Simulation summary

r2SCAN predicts that trigonal BaCaGa2Al2 [P-3m1] has a plasma energy of 2.72 eV, a root-mean-square Fermi velocity of 3.98 ×10⁵ m/s, an interconnect figure of merit ρλ of 29.1 ×10⁻¹⁶ Ω m², a smallest intraband plasma frequency of 2.06 eV, a largest principal plasma frequency of 2.99 eV and a best-axis ρλ of 25.9 ×10⁻¹⁶ Ω m².

r2SCAN+rVV10 gives NaCl-type HgTe a plasma energy of 6.45 eV, a root-mean-square Fermi velocity of 8.78 ×10⁵ m/s and an interconnect figure of merit ρλ of 11.2 ×10⁻¹⁶ Ω m².

r2SCAN gives Fe3Co5 [P4/mmm] a plasma energy of 7.13 eV, a root-mean-square Fermi velocity of 5.45 ×10⁵ m/s, an interconnect figure of merit ρλ of 7.34 ×10⁻¹⁶ Ω m², a smallest intraband plasma frequency of 7.09 eV, a largest principal plasma frequency of 7.22 eV and a best-axis ρλ of 6.64 ×10⁻¹⁶ Ω m².

r2SCAN predicts that orthorhombic PuReB2 [Pnma] has a plasma energy of 1.40 eV, a root-mean-square Fermi velocity of 1.14 ×10⁵ m/s, an interconnect figure of merit ρλ of 30.9 ×10⁻¹⁶ Ω m², a smallest intraband plasma frequency of 1.32 eV, a largest principal plasma frequency of 1.52 eV and a best-axis ρλ of 27.2 ×10⁻¹⁶ Ω m².